Calculated properties

When the aqueous cleavage of the Ge-Ge bond of Ge(OGeH3)2(GeH3)-GeH3 (a cluster model of germanium under its native oxide) by F⁻ (3 further explicit waters, etchant at 1 mol/L, direct path with no adduct) is calculated with ωB97M-V/SMD//B3LYP-D4 (remark: this method missed its lab check; the change with temperature is unreliable; ωB97M-V's barriers for Ge and SiGe are far above those from measured etch rates), the largest free energy barrier at 80 °C measured from the reactants or any preceding minimum is 129.7 kJ mol⁻¹ and the log10 k (Eyring, per bond, k in s⁻¹, 80 °C, 1 M etchant) is -6.3.
We ran PBEsol ΔSCF on r²SCAN+rVV10 geometries on a surface N atom (bonded to 3 Si; 0.4 Å below the adsorbate-free surface's top heavy atom; N-Si 1.72 to 1.90 Å; one of 2 alike) beside reacted SF6 (split into F2S (on N) and 4 × F (on Si)) on bare β-Si3N4(0001) (coverage 0.67 per nm²) (remark: its lab check passed, but had no case like this; the surface is metastable, as it has a lower form; other products may be lower) and found that its N 1s BE (vs. E<sub>vac</sub> of the adsorbate-free surface, one-point calibration to experiment) is 402.60 eV and its N 1s binding energy shift relative to the substrate peak is -0.21 eV.